HSE06 gives a germanium dopant on a cobalt site in cubic Laves phase TiCo2 (substitution level 1/16) a substitution energy of -2.2 eV.
r2SCAN+SOC predicts that an arsenic dopant on a selenium site (next to 1 Cd and 3 Hg) in Cd2Hg2Se3Te in P3m1 (substitution level 1/12) (remark: doubtful: it includes the strain energy of another functional's geometry) has a substitution energy of 1.3 eV.
PBEsol predicts that a cadmium dopant on an indium site in InGa3P3Sb in Pm (substitution level 1/4) (remark: doubtful) has a substitution energy of 0.5 eV.
r2SCAN+D3(BJ) predicts that an antimony dopant on a niobium site (site 1 of 3) in Nb2SSe3 in P-6m2 (substitution level 1/12) has a substitution energy of 4.1 eV.